Computed values

- KBa4Bi3O (space group I4/mcm, No. 140): r²SCAN modulus of elasticity in shear 17 GPa, Young's modulus 42 GPa
- Y2PtGe (space group Amm2, No. 38): r²SCAN modulus of elasticity in shear 45 GPa, Young's modulus 116 GPa
- Ag3NSeO3 (space group R3c): r²SCAN+rVV10 modulus of elasticity in shear 11 GPa, Young's modulus 31 GPa
- Ca3MgTe4 (space group Cmmm, No. 65): r²SCAN modulus of elasticity in shear 27 GPa, Young's modulus 66 GPa
- CaSbO2Cl (space group P21/m, No. 11): r²SCAN+rVV10 modulus of elasticity in shear 24 GPa, Young's modulus 62 GPa
- TiCd (space group P4/nmm): GGA-PBEsol modulus of elasticity in shear 28 GPa, Young's modulus 76 GPa
- Mn2VO5 (space group C2/c): r²SCAN modulus of elasticity in shear 53 GPa, Young's modulus 137 GPa
- Ti8Tl4CN3 (space group P-3m1, No. 164): r²SCAN modulus of elasticity in shear 91 GPa, Young's modulus 224 GPa
- double perovskite Gd2ZnTiO6: r²SCAN+U modulus of elasticity in shear 76 GPa, Young's modulus 201 GPa
- Sc4ZnGa3 (space group R-3m): r²SCAN modulus of elasticity in shear 45 GPa, Young's modulus 114 GPa
- Y5S6 (space group C2/m, No. 12): r²SCAN+rVV10 modulus of elasticity in shear 51 GPa, Young's modulus 126 GPa
- chalcopyrite MgGeAs2: r²SCAN modulus of elasticity in shear 29 GPa, Young's modulus 76 GPa